GdMgZn (space group P-62m) / DFT-PBE / formation energy: -0.28 eV/atom
AlLiSi$_2$O$_6$ (space group P1, No. 1) / DFT-r2SCAN / density ρ: 2.07 g/cc / formation energy with respect to competing phases: 38 meV/atom / E$_{coh}$: 6.15 eV/atom [measured: AlLiSi2O6 (alpha spodumene, C2/c): density = 3.1 g/cm³]
PtSc$_2$ (space group I4/mcm, No. 140) / DFT-r2SCAN / net magnetization: 0.27 Bohr magnetons per atom
LuIrS3 (space group Pnma) / r2SCAN+rVV10 / density ρ: 8.74 g/cc / formation energy with respect to competing phases: 71 meV/atom / E$_{coh}$: 5.64 eV/atom
V2MoRe (space group Fm-3m) / DFT-r2SCAN / formation energy: -0.33 eV/atom
ZnFe$_{12}$N$_4$ (space group Im$\bar{3}$, No. 204) / a learned potential, which relaxed it where DFT didn't / MLFF-relaxed volume: 10.63 Å³/atom / ΔE$_f$ (MLIP-only relaxation): 0.030 eV/atom / MLIP hull distance at the MLIP-optimized geometry: 82 meV/atom
Cu$_2$UGe$_2$ (space group I4/mmm, No. 139) / DFT-PBE / largest local moment: 2.26 Bohr magnetons / μ_0M_s: 0.36 T / abs(P(E$_F$)): 82 % / energy gain of the FM state over the most stable alternative spin configuration: 2 meV per magnetic atom [measured: ordered moment = 1.6 μB (ThCr2Si2 type, for U), saturation moment per atom = 0.176 μB]
PuTl$_2$Br$_6$ (space group P$\bar{3}$1m, No. 162) / r2SCAN+rVV10 / calculated E$_g$: 0.59 eV
Sn$_4$OsMg (space group I4/mcm, No. 140) / DFT-r2SCAN / cell volume per atom: 21.6 Å³/atom
Ga$_2$Mn$_2$Se$_5$ (space group P$\bar{3}$m1, No. 164) / r2SCAN+rVV10 / largest local moment: 4.32 Bohr magnetons / μ_0M_s: 0.00 T / energy gain of the FM state over the most stable alternative spin configuration: -46 meV per magnetic atom
AuK$_2$As (space group C2/c, No. 15) / DFT-r2SCAN / cell volume per atom: 32.8 Å³/atom
BaSr2Ag3P3 (space group P6322) / DFT-HSE06 / calculated direct band gap: 0.92 eV